With HSE06 hybrid DFT, we obtain for Na₂AlInH₈ (space group Amm2) (remark: doubtful: it includes the strain energy of another functional's geometry) a ΔH_mix relative to NaInH₄ (Cmcm) and NaAlH₄ (Cmcm) of 2.344 meV per atom.